DFT results

According to HSE, SrCrVO5 [C2/c] has a theoretical band gap of 2.18 eV.

At the r²SCAN level, TiVRh [Cmmm] shows a plasma frequency of 3.47 eV, a rms Fermi velocity of 3.59 ×10⁵ m/s, a resistivity times mean free path of 16.2 ×10⁻¹⁶ Ω m², a lowest plasma frequency of 2.35 eV, a highest plasma frequency of 4.08 eV and a resistivity times mean free path along best axis of 11.0 ×10⁻¹⁶ Ω m².

At the r²SCAN level, La2Pd4ZnSb3 [P-4m2] shows an electrons per atom (filled shells, Zn 3d) of 10, a band centre from the Fermi level (filled shells, Zn 3d) of -7.43 eV, an electrons per atom (filled shells, Sb 5s) of 1.5, a band centre from the Fermi level (filled shells, Sb 5s) of -10.13 eV, an electrons per atom (filled shells, Sb 5p) of 3.6 and a band centre from the Fermi level (filled shells, Sb 5p) of -3.47 eV.

According to r²SCAN+rVV10, Ba2AsS3Br [Pnma] has a mean Bader basin volume (Ba) of 26.5 Å³, a mean Bader basin volume (As) of 20.8 Å³, a mean Bader basin volume (S) of 29.4 Å³ and a mean Bader basin volume (Br) of 37.6 Å³.